Computed values

an isolated pair of neutral Cl and Hg atoms, lowest electronic state found, relative to the separate atoms
functional: scalar-relativistic r²SCAN
remark: not checked against measurements
interaction energy at a separation of 1.3 Å: 41.01 eV
interaction energy at a separation of 1.4 Å: 26.46 eV
interaction energy at a separation of 1.5 Å: 16.70 eV
interaction energy at a separation of 1.6 Å: 10.16 eV
interaction energy at a separation of 1.8 Å: 2.960 eV
interaction energy at a separation of 2 Å: -0.012 eV

isolated neutral As–Se atom pair, lowest state found, E(AB) − E(A) − E(B)
functional: scalar-relativistic LDA
remark: not checked against measurements
interaction energy at a separation of 0.25 Å: 11318.6 eV
interaction energy at a separation of 0.3 Å: 7332.0 eV
interaction energy at a separation of 0.35 Å: 4875.4 eV
interaction energy at a separation of 0.4 Å: 3402.1 eV
interaction energy at a separation of 0.45 Å: 2430.6 eV
interaction energy at a separation of 0.5 Å: 1767.9 eV

isolated neutral F–Bi atom pair, lowest state found, E(AB) − E(A) − E(B)
functional: scalar-relativistic MP2
remark: not checked against measurements; lacks spin-orbit coupling, which matters here
interaction energy at a separation of 1.5 Å: 3.305 eV
interaction energy at a separation of 1.6 Å: -0.154 eV
interaction energy at a separation of 1.8 Å: -3.291 eV

isolated neutral Hg–Tl atom pair, lowest state found, E(AB) − E(A) − E(B)
functional: scalar-relativistic r²SCAN
remark: not checked against measurements; lacks spin-orbit coupling, which matters here
interaction energy at a separation of 2 Å: 5.689 eV
interaction energy at a separation of 2.2 Å: 2.115 eV
interaction energy at a separation of 2.4 Å: 0.594 eV
interaction energy at a separation of 2.6 Å: -0.022 eV
interaction energy at a separation of 2.8 Å: -0.240 eV

an isolated pair of neutral Ne and Lu atoms, lowest electronic state found, relative to the separate atoms
functional: scalar-relativistic CCSD(T)
remark: not checked against measurements
interaction energy at a separation of 0.6 Å: 562.3 eV
interaction energy at a separation of 0.7 Å: 317.0 eV
interaction energy at a separation of 0.8 Å: 187.1 eV
interaction energy at a separation of 1 Å: 75.14 eV
interaction energy at a separation of 1.1 Å: 49.46 eV
interaction energy at a separation of 1.2 Å: 32.61 eV

isolated neutral Si–As atom pair, lowest state found, E(AB) − E(A) − E(B)
functional: scalar-relativistic CCSD(T)
remark: not checked against measurements
interaction energy at a separation of 1.1 Å: 49.49 eV
interaction energy at a separation of 1.2 Å: 32.40 eV
interaction energy at a separation of 1.3 Å: 20.44 eV
interaction energy at a separation of 1.4 Å: 12.05 eV
interaction energy at a separation of 1.5 Å: 6.254 eV
interaction energy at a separation of 1.6 Å: 2.365 eV

isolated neutral Tc–Cs atom pair, lowest state found, E(AB) − E(A) − E(B)
functional: scalar-relativistic PBE0
remark: not checked against measurements
interaction energy at a separation of 1.4 Å: 51.11 eV
interaction energy at a separation of 1.5 Å: 33.45 eV
interaction energy at a separation of 1.6 Å: 21.64 eV
interaction energy at a separation of 1.8 Å: 8.406 eV
interaction energy at a separation of 2 Å: 2.872 eV
interaction energy at a separation of 2.2 Å: 0.872 eV

an isolated pair of neutral P and Pb atoms, lowest electronic state found, relative to the separate atoms
functional: scalar-relativistic ωB97M-V
remark: not checked against measurements
interaction energy at a separation of 0.7 Å: 614.0 eV
interaction energy at a separation of 0.8 Å: 374.3 eV
interaction energy at a separation of 0.9 Å: 231.4 eV

an isolated pair of neutral Sn and Lu atoms, lowest electronic state found, relative to the separate atoms
functional: scalar-relativistic r²SCAN
remark: not checked against measurements
interaction energy at a separation of 2.6 Å: -1.965 eV

isolated neutral Si–Fe atom pair, lowest state found, E(AB) − E(A) − E(B)
functional: scalar-relativistic r²SCAN
remark: not checked against measurements
interaction energy at a separation of 1.8 Å: -1.563 eV
interaction energy at a separation of 2 Å: -2.562 eV

isolated neutral Si–Au atom pair, lowest state found, E(AB) − E(A) − E(B)
functional: scalar-relativistic ωB97M-V
remark: not checked against measurements
interaction energy at a separation of 1.2 Å: 48.98 eV
interaction energy at a separation of 1.3 Å: 30.08 eV
interaction energy at a separation of 1.4 Å: 17.99 eV
interaction energy at a separation of 1.5 Å: 10.17 eV
interaction energy at a separation of 1.6 Å: 5.077 eV
interaction energy at a separation of 1.8 Å: -0.300 eV

isolated neutral Ne–Al atom pair, lowest state found, E(AB) − E(A) − E(B)
functional: scalar-relativistic r²SCAN
remark: not checked against measurements
interaction energy at a separation of 2.6 Å: 0.113 eV
interaction energy at a separation of 2.8 Å: 0.051 eV
interaction energy at a separation of 3 Å: 0.018 eV

an isolated pair of neutral Na and As atoms, lowest electronic state found, relative to the separate atoms
functional: scalar-relativistic r²SCAN
remark: not checked against measurements
interaction energy at a separation of 0.5 Å: 734.3 eV
interaction energy at a separation of 0.6 Å: 432.7 eV
interaction energy at a separation of 0.7 Å: 258.6 eV
interaction energy at a separation of 0.8 Å: 153.5 eV
interaction energy at a separation of 0.9 Å: 93.07 eV
interaction energy at a separation of 1 Å: 58.40 eV

isolated neutral He–As atom pair, lowest state found, E(AB) − E(A) − E(B)
functional: scalar-relativistic PBE0
remark: not checked against measurements
interaction energy at a separation of 0.07 Å: 8023.9 eV
interaction energy at a separation of 0.1 Å: 4704.3 eV
interaction energy at a separation of 0.125 Å: 3282.5 eV
interaction energy at a separation of 0.15 Å: 2391.0 eV
interaction energy at a separation of 0.2 Å: 1368.5 eV
interaction energy at a separation of 0.25 Å: 843.3 eV

isolated neutral Na–Bi atom pair, lowest state found, E(AB) − E(A) − E(B)
functional: scalar-relativistic Hartree-Fock
remark: not checked against measurements; lacks spin-orbit coupling, which matters here
interaction energy at a separation of 1.5 Å: 18.48 eV
interaction energy at a separation of 1.6 Å: 13.44 eV
interaction energy at a separation of 1.8 Å: 7.308 eV
interaction energy at a separation of 2 Å: 4.012 eV
interaction energy at a separation of 2.2 Å: 2.052 eV
interaction energy at a separation of 2.4 Å: 0.844 eV

isolated neutral Ni–I atom pair, lowest state found, E(AB) − E(A) − E(B)
functional: scalar-relativistic LDA
remark: not checked against measurements
interaction energy at a separation of 1.3 Å: 35.09 eV
interaction energy at a separation of 1.4 Å: 20.70 eV
interaction energy at a separation of 1.5 Å: 11.45 eV
interaction energy at a separation of 1.6 Å: 5.459 eV
interaction energy at a separation of 1.8 Å: -0.850 eV
interaction energy at a separation of 2 Å: -3.245 eV

isolated neutral V–Ir atom pair, lowest state found, E(AB) − E(A) − E(B)
functional: scalar-relativistic MP2
remark: not checked against measurements; lacks spin-orbit coupling, which matters here
interaction energy at a separation of 1 Å: 129.1 eV
interaction energy at a separation of 1.1 Å: 74.20 eV
interaction energy at a separation of 1.2 Å: 40.99 eV

isolated neutral Nb–Hf atom pair, lowest state found, E(AB) − E(A) − E(B)
functional: scalar-relativistic MP2
remark: not checked against measurements; lacks spin-orbit coupling, which matters here; less sure, as one determinant describes the pair poorly; far from CCSD(T), as second order isn't enough
interaction energy at a separation of 1.8 Å: -1.503 eV

isolated neutral Zr–Ag atom pair, lowest state found, E(AB) − E(A) − E(B)
functional: scalar-relativistic CCSD(T)
remark: not checked against measurements
interaction energy at a separation of 0.9 Å: 330.1 eV
interaction energy at a separation of 1 Å: 202.6 eV
interaction energy at a separation of 1.1 Å: 127.6 eV
interaction energy at a separation of 1.2 Å: 81.89 eV
interaction energy at a separation of 1.3 Å: 53.10 eV
interaction energy at a separation of 1.4 Å: 34.66 eV

an isolated pair of neutral P and W atoms, lowest electronic state found, relative to the separate atoms
functional: scalar-relativistic CCSD(T)
remark: not checked against measurements; lacks spin-orbit coupling, which matters here
interaction energy at a separation of 0.9 Å: 193.7 eV
interaction energy at a separation of 1 Å: 121.6 eV
interaction energy at a separation of 1.2 Å: 49.08 eV
interaction energy at a separation of 1.3 Å: 30.63 eV
interaction energy at a separation of 1.4 Å: 18.56 eV
interaction energy at a separation of 1.5 Å: 9.977 eV

isolated neutral P–Au atom pair, lowest state found, E(AB) − E(A) − E(B)
functional: scalar-relativistic LDA
remark: not checked against measurements
interaction energy at a separation of 1.2 Å: 47.56 eV
interaction energy at a separation of 1.3 Å: 28.54 eV
interaction energy at a separation of 1.4 Å: 16.38 eV
interaction energy at a separation of 1.5 Å: 8.535 eV
interaction energy at a separation of 1.6 Å: 3.497 eV
interaction energy at a separation of 1.8 Å: -1.633 eV

isolated neutral Zn–Ga atom pair, lowest state found, E(AB) − E(A) − E(B)
functional: scalar-relativistic CCSD(T)
remark: not checked against measurements
interaction energy at a separation of 2.4 Å: -0.131 eV

isolated neutral Cl–Ga atom pair, lowest state found, E(AB) − E(A) − E(B)
functional: scalar-relativistic MP2
remark: not checked against measurements
interaction energy at a separation of 0.2 Å: 9909.6 eV
interaction energy at a separation of 0.25 Å: 6140.5 eV
interaction energy at a separation of 0.3 Å: 3956.1 eV
interaction energy at a separation of 0.35 Å: 2669.8 eV
interaction energy at a separation of 0.4 Å: 1883.8 eV
interaction energy at a separation of 0.45 Å: 1379.7 eV

isolated neutral Mg–Sn atom pair, lowest state found, E(AB) − E(A) − E(B)
functional: scalar-relativistic PBE0
remark: not checked against measurements
interaction energy at a separation of 1.8 Å: 5.058 eV
interaction energy at a separation of 2 Å: 1.915 eV
interaction energy at a separation of 2.2 Å: 0.247 eV
interaction energy at a separation of 2.4 Å: -0.561 eV

isolated neutral Cr–Mo atom pair, lowest state found, E(AB) − E(A) − E(B)
functional: scalar-relativistic ωB97M-V
remark: not checked against measurements
interaction energy at a separation of 2 Å: -0.859 eV

an isolated pair of neutral Na and Y atoms, lowest electronic state found, relative to the separate atoms
functional: scalar-relativistic r²SCAN
remark: not checked against measurements
interaction energy at a separation of 0.5 Å: 896.5 eV
interaction energy at a separation of 0.6 Å: 512.6 eV
interaction energy at a separation of 0.7 Å: 299.1 eV
interaction energy at a separation of 0.8 Å: 184.8 eV
interaction energy at a separation of 0.9 Å: 121.0 eV
interaction energy at a separation of 1 Å: 82.68 eV

isolated neutral N–Os atom pair, lowest state found, E(AB) − E(A) − E(B)
functional: scalar-relativistic MP2
remark: not checked against measurements
interaction energy at a separation of 0.2 Å: 8344.4 eV
interaction energy at a separation of 0.3 Å: 3332.2 eV
interaction energy at a separation of 0.35 Å: 2230.7 eV
interaction energy at a separation of 0.4 Å: 1536.6 eV
interaction energy at a separation of 0.45 Å: 1090.6 eV
interaction energy at a separation of 0.5 Å: 792.8 eV

isolated neutral H–Hg atom pair, lowest state found, E(AB) − E(A) − E(B)
functional: scalar-relativistic CCSD(T)
remark: not checked against measurements
interaction energy at a separation of 1.3 Å: 1.344 eV
interaction energy at a separation of 1.4 Å: 0.443 eV
interaction energy at a separation of 1.5 Å: -0.058 eV
interaction energy at a separation of 1.6 Å: -0.306 eV

an isolated pair of neutral Si and Ca atoms, lowest electronic state found, relative to the separate atoms
functional: scalar-relativistic PBE0
remark: not checked against measurements
interaction energy at a separation of 0.15 Å: 9935.7 eV
interaction energy at a separation of 0.2 Å: 5699.4 eV
interaction energy at a separation of 0.25 Å: 3595.9 eV
interaction energy at a separation of 0.3 Å: 2461.9 eV
interaction energy at a separation of 0.35 Å: 1753.9 eV
interaction energy at a separation of 0.4 Å: 1238.5 eV

an isolated pair of neutral Zn and Pb atoms, lowest electronic state found, relative to the separate atoms
functional: scalar-relativistic Hartree-Fock
remark: not checked against measurements; lacks spin-orbit coupling, which matters here
interaction energy at a separation of 1.8 Å: 7.094 eV
interaction energy at a separation of 2 Å: 3.073 eV
interaction energy at a separation of 2.2 Å: 1.197 eV
interaction energy at a separation of 2.4 Å: 0.340 eV

isolated neutral H–Na atom pair, lowest state found, E(AB) − E(A) − E(B)
functional: scalar-relativistic LDA
remark: not checked against measurements
interaction energy at a separation of 0.05 Å: 2338.9 eV
interaction energy at a separation of 0.07 Å: 1510.4 eV
interaction energy at a separation of 0.1 Å: 919.3 eV
interaction energy at a separation of 0.125 Å: 656.3 eV
interaction energy at a separation of 0.15 Å: 487.4 eV
interaction energy at a separation of 0.2 Å: 288.7 eV

an isolated pair of neutral Ar and Xe atoms, lowest electronic state found, relative to the separate atoms
functional: scalar-relativistic ωB97M-V
remark: the same calculation in r2SCAN missed its lab check on noble gases' repulsion below 80 eV
interaction energy at a separation of 0.25 Å: 10015.9 eV
interaction energy at a separation of 0.3 Å: 6598.4 eV
interaction energy at a separation of 0.35 Å: 4452.5 eV
interaction energy at a separation of 0.4 Å: 3132.5 eV
interaction energy at a separation of 0.45 Å: 2286.4 eV
interaction energy at a separation of 0.5 Å: 1721.4 eV